Task: estimate the hybrid DFT (HSE06) result for Bi on Ti's site in anatase TiO2 in I41/amd (charge 0, spin 1/2, about D2d symmetry, nucleus: O with 2 Ti at 1.89 to 1.96 Å and 1 Bi at 2.11 Å, 2.11 Å from the atom with the most spin, mean of 4 alike) (remark: this charge is never the stable one).
Answer: ¹⁷O principal hyperfine coupling constant (smallest in magnitude) -47.6 MHz, ¹⁷O A-tensor eigenvalue of intermediate magnitude -48.0 MHz, oxygen-17 hyperfine interaction tensor eigenvalue farthest from zero -87.6 MHz and core-polarisation term of the isotropic ¹⁷O HFCC 10.4 MHz

Task: estimate the hybrid DFT (HSE06) result for the magnesium-titanium pair (MgHf–TiHf) in o-HfO₂ in Pca2₁, No. 29 (charge -1, spin 1/2, about C1 symmetry, nucleus: O with 2 Hf at 2.00 to 2.08 Å and 1 Mg at 2.14 Å, 2.66 Å from the atom with the most spin) (remark: this charge is never the stable one; the electron may be partly the host's own).
Answer: ¹⁷O principal hyperfine coupling constant (smallest in magnitude) 0.05 MHz, ¹⁷O A-tensor eigenvalue of intermediate magnitude -0.16 MHz, oxygen-17 hyperfine interaction tensor eigenvalue farthest from zero -21.1 MHz and core-polarisation term of the isotropic ¹⁷O HFCC 5.67 MHz

Task: estimate the hybrid DFT (HSE06) result for the aluminum-carbon pair (AlZr–CO) in monoclinic ZrO₂ (charge +2, spin 1/2, on the O site with 3 Zr at a mean 2.09 Å, about C1 symmetry, nucleus: O with 1 Al at 1.88 Å and 3 Zr at 2.19 to 2.30 Å, 2.72 Å from the atom with the most spin).
Answer: ¹⁷O principal hyperfine coupling constant (smallest in magnitude) -5.82 MHz, ¹⁷O A-tensor eigenvalue of intermediate magnitude -5.88 MHz, oxygen-17 hyperfine interaction tensor eigenvalue farthest from zero -12.5 MHz and core-polarisation term of the isotropic ¹⁷O HFCC 1.51 MHz